Simulation summary

a shorted metal-ferroelectric-metal structure of Pca2_1 Hf0.5Zr0.5O2(001) with Ni(110) as top and bottom electrodes (8 cation planes thick, ordered alloy, fcc Ni strained to fit the film, abrupt single-domain model, polarization counted from cubic fluorite) was studied in PBEsol on r²SCAN+rVV10 geometries (remark: the same calculation in r2SCAN+rVV10 missed its lab check; includes any change in the interface's bonding), where its change in the electron barrier on polarization switching (pointing away from the electrode minus toward it) equals -0.52 eV.
a shorted capacitor of wurtzite ZnO (0001) between Al(111) electrodes (8 cation planes thick, fcc Al strained to fit the film, single domain) was studied in RPBE on r²SCAN+rVV10 geometries (remark: the same calculation in r2SCAN+rVV10 missed its lab check; an electrode reconstructed; an interface reacted; sensitive to the k-mesh; carriers spilled into the film in r2SCAN+rVV10, so barriers and fields reflect a pinned band edge, not the interface; includes any change in the interface's bonding), where its change in the electron barrier on polarization switching (pointing away from the electrode minus toward it) equals -0.06 eV.
a polar o-phase (Pca21) ZrO2 (001) layer between two grounded Si-terminated CoSi2 (001) contacts (8 cation planes thick, fluorite-type CoSi2 strained to fit the film, abrupt single-domain model, polarization counted from cubic fluorite) was studied in PBEsol on r²SCAN+rVV10 geometries (remark: the same calculation in r2SCAN+rVV10 missed its lab check; includes any change in the interface's bonding), where its change in the electron barrier on polarization switching (pointing away from the electrode minus toward it) equals 0.01 eV.
a shorted capacitor of wurtzite AlN (0001) between Si-ended CoSi2(111) electrodes (8 cation planes thick, fluorite-type CoSi2 strained to fit the film, abrupt single-domain model) was studied in PBEsol with a finer k-mesh on r²SCAN+rVV10 geometries (remark: the same calculation in r2SCAN+rVV10 missed its lab check; an electrode reconstructed; includes any change in the interface's bonding), where its change in the electron barrier on polarization switching (pointing away from the electrode minus toward it) equals -0.39 eV.
Within LDA on r²SCAN+rVV10 geometries, (0001)-oriented wurtzite-type GaN between Co(0001) electrodes at zero bias (8 cation planes thick, hcp Co strained to fit the film, abrupt single-domain model) (remark: the same calculation in r2SCAN+rVV10 missed its lab check; an electrode reconstructed; includes any change in the interface's bonding) is found to have a change in the electron barrier on polarization switching (pointing away from the electrode minus toward it) of -0.42 eV.
Within LDA on r²SCAN+rVV10 geometries, a shorted MFM capacitor with a Pca21 HfO2(001) ferroelectric layer and SrVO3(001) electrodes (SrO termination) (8 cation planes thick, cubic perovskite SrVO3 strained to fit the film, abrupt single-domain model, polarization counted from cubic fluorite) (remark: the same calculation in r2SCAN+rVV10 missed its lab check; the electrode is strained by up to 7.2%; sensitive to spin; includes any change in the interface's bonding) is found to have a change in the electron barrier on polarization switching (pointing away from the electrode minus toward it) of -0.50 eV.
Within PBEsol on r²SCAN+rVV10 geometries, a shorted capacitor of wurtzite AlN (0001) between Pt(111) electrodes (10 cation planes thick, fcc Pt strained to fit the film, abrupt single-domain model) (remark: the same calculation in r2SCAN+rVV10 missed its lab check; an electrode reconstructed; includes any change in the interface's bonding) is found to have a change in the electron barrier on polarization switching (pointing away from the electrode minus toward it) of -0.02 eV.
(0001)-oriented wurtzite Al0.67Sc0.33N between shorted (111)-oriented aluminum electrodes (8 cation planes thick, ordered alloy with zigzag chains of the rarer cation, fcc Al strained to fit the film, abrupt single-domain model, with 1/3 N removed and 1/3 O added for each outermost cation at its top interface, at the bottom electrode) was studied in PBEsol with a finer k-mesh on r²SCAN+rVV10 geometries (remark: the same calculation in r2SCAN+rVV10 missed its lab check; an electrode reconstructed; a band edge may be pinned at the Fermi level; includes any change in the interface's bonding), where its change in the electron barrier on polarization switching (pointing away from the electrode minus toward it) equals -0.18 eV.